Calculated properties

cubic lutetium(III) oxide / r2SCAN for the defects, against the other code's G0W0 band edges / p-type doping limit above G0W0's valence-band top: 0.94 eV / n-type doping limit below G0W0's conduction-band bottom: -0.26 eV
NaLuO2 [R-3m] / r2SCAN+rVV10 / density: 7.41 g/cm³ / energy above competing phases: -144 meV/atom / cohesive energy: 5.97 eV/atom
Zn2AsN3 [Cmc21] / DFT (r2SCAN) / bulk modulus: 170 GPa
Sc4Ni3Ir [Pmmm] / DFT (r2SCAN) / volume: 15.9 Å³/atom
Bi2AlS4Br [Pm], (0 0 1) surface plane / r2SCAN+D4 (remark: perhaps lowered by a distortion) / surface energy: 0.24 J/m2
Ag2HgSiTeSe3 [Cm], (1 1 0) surface plane / r2SCAN+rVV10 / surface energy: 0.37 J/m2
FeCo2B [Pnma], Cl in an interstitial position (Cl_i) / DFT (r2SCAN) / change of the cell's net moment with one Cl atom added: -1.57 μB
ErTiO3Br [C2/m] / DFT (r2SCAN) / density: 6.16 g/cm³ / energy above competing phases: -4 meV/atom
Zr3Ga3Al [C2/m], (1 1 3) surface plane / DFT (r2SCAN) / work function: 4.33 eV
Er5S7 [C2/m] / DFT (r2SCAN) / volume: 22.1 Å³/atom
Ba5Si8O21 [C2/c] / hybrid DFT (HSE06) / theoretical least direct gap: 6.30 eV
As2Se2S [C2/m] / hybrid DFT (HSE06) / theoretical least direct gap: 1.28 eV / theoretical band gap with spin-orbit coupling: 1.09 eV; vs expt.: As2Se2S (amorphous): optical gap = 1.94 eV